Calculated properties

crystal & symmetry & case & method & remark & result \\
\hline
Ba$_2$Te$_2$SeS & P1 & under biaxial strain of +2.4% in the (001) plane, other dimensions fixed & PET-OMat-S (machine-learned potential) & without LO-TO splitting & top zone-centre optical mode 300 cm^-1 \\
cesium cadmium thallium chloride CsCdTlCl$_6$ & P312 & +0.75% biaxial strain parallel to (0001) & MACE-MPA-0 (machine-learned potential) & - & E$_{strained}$ − E$_{unstrained}$ 0.393 meV/atom; average in-plane normal stress (+ tensile, − compressive) 0.224 GPa \\
In$_4$Se$_3$S & R3m & - & LDA & - & lowest zone-center optical phonon frequency (negative if imaginary) 19.94 cm^-1 \\
Mn2FePt9 & P-3m1 & - & r²SCAN & - & V/N 14.9 Å3/atom \\
W2NbCN2 & Imm2 & on the lattice of Ta2NbCN2 & r²SCAN & - & DOS near E$_F$ (about ±0.4 eV) 0.348 states/eV per atom \\
Ta2IrPtCu2Al2 & P-4m2, #115 & - & PET-MAD-S 1.6 (machine-learned potential) & - & V/N 14.8 Å3/atom \\
tantalum niobium tungsten oxide TaNb$_2$WO$_6$ & R3 & - & PBEsol & - & ΔH$_f$ -2.07 eV atom⁻¹ \\
sodium silver cadmium sulfide NaAgCdS$_2$ & P3m1 & - & HSE06 & - & theoretical E$_{gap}$ 0.86 eV \\
InTlSe$_2$O$_6$F$_2$ & Pm & - & r²SCAN+D3(BJ)-ATM & - & orientationally averaged effective hole mass (harmonic average) 1.386 m0; maximum phonon frequency at Γ (simulation cell) 850.7 cm^-1 \\
Hg$_2$STe & R3m & - & r²SCAN+D3(BJ) & - & V/N 30.1 Å3/atom \\
InGaN2 & R-3m & on the lattice of ScGaN2 & PET-OMat-S (machine-learned potential) & - & lowest zone-center optical phonon frequency (negative if imaginary) 151.5 cm^-1 \\
NaMg2AlS4 & I-42m & - & r²SCAN+D3(BJ) & - & V/N 22.2 Å3/atom \\
barium lanthanum hafnium oxide BaLa$_2$HfO$_6$ & R3 & - & r²SCAN & - & conduction-band effective mass 0.60 m0 \\
half-Heusler CoZrAs & - & -2.4% biaxial strain parallel to (001) & TASK & - & theoretical direct gap E$_g$,dir 2.341 eV \\
MgYPt4 & F-43m & - & PBEsol & - & ΔH$_f$ -0.90 eV atom⁻¹ \\
Ga$_2$In$_2$Te$_5$S & Cm & - & MACE-MPA-0+D3(BJ) (machine-learned potential) & - & V/N 29.5 Å3/atom \\
cesium rubidium sulfide Cs$_3$RbS$_2$ & P$\bar{4}$m2 & at a pressure of 1.5 GPa & MS2 & - & theoretical E$_{gap}$ 2.51 eV \\
LaMgAg intermetallic & I4/mmm & - & HSE06 & - & DOS near E$_F$ (about ±0.2 eV) 0.760 states/eV per atom \\
MgCdPt$_2$In$_2$ intermetallic & P$\bar{4}$m2 & -1% biaxial strain parallel to (001) & PBEsol & - & V/N 20.9 Å3/atom \\
lithium vanadium telluride LiVTe$_2$ & P6$_3$/mmc & - & LAK & doubtful: the gap is so narrow that the bands may be inverted & orientationally averaged effective hole mass (harmonic average) 1.454 m0 \\
indium bismuth selenide In$_2$BiSe & R$\bar{3}$m & - & PET-OMat-S (machine-learned potential) & - & V/N 28.8 Å3/atom \\
Ti2V3Mn & R-3m & - & HISS & without LO-TO splitting & top zone-centre optical mode 345 cm^-1 \\
KSbTe$_2$ & R$\bar{3}$m & - & PBEsol & - & G$_{VRH}$ 16.34 GPa; E$_{VRH}$ 41.19 GPa; elastic constant C$_{11}$ 54.42 GPa; elastic constant C$_{12}$ 14.22 GPa; elastic constant C$_{13}$ 19.12 GPa \\
Rh$_2$AgSn intermetallic & Fm$\bar{3}$m & - & SCAN & - & ΔH$_f$ -0.22 eV atom⁻¹ \\